Simulation summary

| compound | symmetry | case | theory | relative coherence contribution to the lattice thermal conductivity at room temperature (BTE, r2SCAN, one element's mass changed) [%] | Γ_4ph/Γ_total of heat-carrying phonons at room temperature (r2SCAN, BTE, mass of one element changed) [%] | κ-weighted median phonon MFP at room temperature with mass substitution on one element (Boltzmann transport, r2SCAN meta-GGA) [nm] | lattice thermal conductivity along the a axis at room temperature from the Boltzmann transport equation in r2SCAN with the atomic mass of one element changed [W/(m·K)] | b-direction κph at room temperature from the Peierls–Boltzmann equation at the r²SCAN level, with one element assigned a different atomic mass [W/(m·K)] | r²SCAN Boltzmann transport lattice thermal conductivity κ_lat along c at room temperature with an artificial mass for one element [W/(m·K)] |
|---|---|---|---|---|---|---|---|---|---|
| MgCdSi2P4 | I-4 | temperature: 300, grain: 50, mass of: Cd, mass: 24.3 | Boltzmann equation in r2SCAN+rVV10, with Cd's mass set to 24.3 | 0.54 | 8.1 | 221.6 | 25.76 | 25.76 | 26.12 |
| wurtzstannite copper cadmium germanium sulfide | - | temperature: 300, mass of: Cu, mass: 107.9 | Boltzmann equation in r2SCAN, with Cu's mass set to 107.9 | 3.41 | 14.5 | 121.2 | 3.66 | 2.92 | 3.60 |